When a (10-11) slab of Au2Ni3 (R-3m, rhombohedral) (d_slab = 9.4 Å) is calculated with PBEsol, the surface energy γ is 1.51 J/m2. When a (11-20) slab of WC-type MoP (d_slab = 9.7 Å) is calculated with PW91 (remark: doubtful: it includes the strain energy of another functional's geometry), the surface energy γ is 2.37 J/m2. We ran PBEsol on a (010) slab of Pt2Mo-type Ni2V (Immm, orthorhombic) (d_slab = 3.5 Å) and found that its surface energy γ is 3.23 J/m2. We ran PBEsol on a (001) slab of NbTiN2 (I41/amd, tetragonal) (d_slab = 8.6 Å) and found that its surface energy γ is 1.49 J/m2.